r²SCAN run on 3C-SiC (F-43m), Fe on Si's site, net spin 4 μB at charge 0 and 5 μB at charge -1 (remark: such barriers missed their lab check, and real ones can be far lower) finished: classical e⁻ capture barrier (CCD curve crossing, q_initial = 0) = 0.18 eV, nonradiative electron capture barrier in the Marcus approximation, charge state 0 before capture = 0.25 eV, activation barrier for capture of a hole at charge -1, Marcus model = 0.37 eV
r²SCAN run on ordered Hf0.5Zr0.5O2 (Pc, monoclinic), Ga–vacancy complex (GaHf–VO), at an O site coordinated by 2 Hf and 1 Zr (mean distance 2.11 Å), magnetic moment 1 μB in charge state 0 and 0 μB in charge state -1 (remark: one charge is never the lowest (negative U); one vibration describes it poorly; such barriers missed their lab check, and real ones can be far lower) finished: classical e⁻ capture barrier (CCD curve crossing, q_initial = 0) = 0.07 eV, nonradiative electron capture barrier in the Marcus approximation, charge state 0 before capture = 0.02 eV
HSE06 run on monoclinic gallium sesquioxide, substitutional Bi on the Ga site (BiGa), Ga site type: 6 × O at mean 2.00 Å, spin polarization 0 μB at q = +2 and 1 μB at q = +1 (remark: from an extrapolated curve; such barriers missed their lab check, and real ones can be far lower) finished: classical e⁻ capture barrier (CCD curve crossing, q_initial = +2) = 0.20 eV
HISS run on diamond cubic elemental silicon (Fd-3m, cubic), B–N complex (BSi–NSi), spin-polarized, total moment 0 μB at charge state 0 and 1 μB at charge state -1 (remark: from an extrapolated curve; such barriers missed their lab check, and real ones can be far lower) finished: classical hole capture barrier at charge -1 from the configuration coordinate diagram = 2.26 eV
HSE06 run on alpha-aluminum(III) oxide (R-3c, rhombohedral), N–vacancy complex (NO–VO), total magnetic moment 1 μB for q = +2 and 0 μB for q = +1, metastable configuration at q = +2 (remark: such barriers missed their lab check, and real ones can be far lower) finished: classical hole capture barrier at charge +1 from the configuration coordinate diagram = 0.01 eV, activation barrier for capture of a hole at charge +1, Marcus model = 0.01 eV
r²SCAN run on wurtzite aluminium nitride (P63mc, hexagonal), Ca–H complex (Ca_Al–H_i), total magnetic moment 0 μB for q = 0 and 1 μB for q = -1, metastable configuration at q = -1 (remark: one charge is never the lowest (negative U); one vibration describes it poorly; such barriers missed their lab check, and real ones can be far lower) finished: classical hole capture barrier at charge -1 from the configuration coordinate diagram = 0.46 eV
DD-r²SCAN run on m-hafnium(IV) oxide, Ca–vacancy complex (CaHf–VO), O site surrounded by 3 Hf atoms averaging 2.08 Å away, m_tot(q = -1) = 1 μB, m_tot(q = -2) = 0 μB, q = -2 not in its ground-state configuration (remark: such barriers missed their lab check, and real ones can be far lower) finished: classical e⁻ capture barrier (CCD curve crossing, q_initial = -1) = 0.01 eV, nonradiative electron capture barrier in the Marcus approximation, charge state -1 before capture = 0.01 eV
HSE06 run on β-trisilicon tetranitride (P63/m, hexagonal), Ta interstitial (Ta_i), total magnetic moment 0 μB for q = -1 and 1 μB for q = -2, metastable configuration at q = -1 (remark: one charge is never the lowest (negative U); a lower electronic state was found; the same atoms are lower as another defect; such barriers missed their lab check, and real ones can be far lower) finished: classical e⁻ capture barrier (CCD curve crossing, q_initial = -1) = 0.76 eV, nonradiative electron capture barrier in the Marcus approximation, charge state -1 before capture = 0.69 eV
DD-r²SCAN run on cubic diindium trioxide, substitutional Co on the In site (CoIn), In site type: 6 × O at mean 2.18 Å, spin polarization 4 μB at q = 0 and 3 μB at q = -1 (remark: the carrier changes its orbital on the way; a real capture probably passes through an excited state; the host also self-traps holes; from an extrapolated curve; such barriers missed their lab check, and real ones can be far lower) finished: classical hole capture barrier at charge -1 from the configuration coordinate diagram = 0.58 eV